Computed values

subsurface interstitial N under the ferromagnetic Co(0001) surface (least tightly bound of 5 adsorbed N per cell (10.5 per nm²), incorporated at its most favorable site 2.15 to 4.3 Å into the slab, with the others kept on the surface) was studied in rev-vdW-DF2, where its frozen-host frequency of the lowest-lying of the three vibrational modes of the nitrogen atom equals 558 cm-1, its intermediate frequency among the three frozen-host vibrational modes of the nitrogen atom equals 576 cm-1 and its highest of the three N normal-mode frequencies in a rigid host equals 583 cm-1.
Cu(110) with N at the transition state for inward diffusion (between the most favorable site in the first 2.15 Å below the surface and the most favorable one 2.15–4.3 Å down, 1.8 N atoms/nm²) was studied in rev-vdW-DF2 (remark: a whole plane shifted sideways, so it may depend on the slab's size), where its lower transverse-mode frequency of nitrogen in the rigid-lattice approximation equals 285 cm-1 and its N vibrational frequency (higher of two transverse modes, frozen lattice) equals 666 cm-1.
Within r²SCAN, an extra N atom in amorphous Ta50N32O18 (in one cell, at the highest saddle of the easiest endless path, with nearby atoms Ta 1.98, Ta 2.03, Ta 2.08, Ta 2.13 Å away) (remark: a learned potential made the glass; no mode is imaginary here, as the unstable one also moves the host) is found to have a N vib. freq. (lowest of 3, fixed host) of 113 cm-1, a partial-Hessian vibrational frequency (only the N atom displaced, middle of three modes) of 607 cm-1 and a highest of the three normal-mode frequencies of nitrogen in a rigid host of 763 cm-1.
Within rev-vdW-DF2, an interstitial N atom beneath the ScSi(010) surface with Sc termination (with c < a < b, 1.7 nitrogen atoms per square nanometre, lowest-energy site up to 2.15 Å beneath the surface) is found to have a frozen-host frequency of the lowest-lying of the three vibrational modes of the nitrogen atom of 319 cm-1, an intermediate frequency among the three frozen-host vibrational modes of the nitrogen atom of 530 cm-1 and a highest of the three N normal-mode frequencies in a rigid host of 676 cm-1.